At the r2SCAN+DMFT at 600 K with a fixed double counting level, LiZr8CoPd8Pb8 (P-42m) (double counting: fixed, bands: r2scan, kelvin: 600) shows a magnetic-ion share of the DMFT DOS at the gap edge where that share is smaller (0 if gapless or if a wide band sets the gap) of 0.00 %. According to PBEsol+DMFT at 600 K with U = 6.1 eV and a fixed double counting, Fe2PdSb6 (Pnnm, No. 58) (u: 6.1, double counting: fixed, kelvin: 600) has a magnetic-ion share of the DMFT DOS at the gap edge where that share is smaller (0 if gapless or if a wide band sets the gap) of 0.00 %. According to PBEsol+DMFT at 600 K with a fixed double counting, Mn23Si6 (Fm-3m, No. 225) (double counting: fixed, bands: pbesol, kelvin: 600) has a magnetic-ion share of the DMFT DOS at the gap edge where that share is smaller (0 if gapless or if a wide band sets the gap) of 0.00 % and a DMFT average long-lived local moment per Mn atom of 2.25 μ_B. At the r2SCAN+DMFT at 600 K with a fixed double counting level, Ti6MnSn2 (P-62m, No. 189) (double counting: fixed, bands: r2scan, kelvin: 600) shows a magnetic-ion share of the DMFT DOS at the gap edge where that share is smaller (0 if gapless or if a wide band sets the gap) of 0.00 %.